cubic GaAs, As_Ga-O_As complex, charge 0, spin 1/2, about C3v symmetry, nucleus: As with 4 Ga at 2.45 to 2.48 Å, 8.31 Å from the atom with the most spin, mean of 6 alike
functional: HSE06
remark: this charge is never the stable one; the cell is far too small for this state; the sign means little, as η is near 1
quadrupole coupling eQVzz/h of ⁷⁵As: 10.1 MHz
field-gradient asymmetry η: 0.92

4H-SiC, As_Si-Ti_Si complex, 4H polytype, charge 0, spin 1/2, on the hexagonal site of Si and the quasi-cubic site of Si, about Cs symmetry, nucleus: As with 4 C at 1.89 to 1.94 Å, part of the defect, 3.2 Å from the atom with the most spin
functional: HSE06
quadrupole coupling eQVzz/h of ⁷⁵As: -35.9 MHz
field-gradient asymmetry η: 0.14
net spin on the atom (in its Voronoi cell): 0.024 electrons
net s spin on the atom (in its PAW sphere): 0.011 electrons
net p spin on the atom (in its PAW sphere): 0.006 electrons
net d spin on the atom (in its PAW sphere): 0.002 electrons

hexagonal GaN, As_N-Be_Ga complex, charge 0, spin 1/2, about Cs symmetry, nucleus: As with 1 Be at 2.28 Å and 3 Ga at 2.29 to 2.30 Å, part of the defect and with the most spin
functional: r²SCAN on HSE06 geometries
quadrupole coupling eQVzz/h of ⁷⁵As: 187 MHz
net spin on the atom (in its Voronoi cell): 0.428 electrons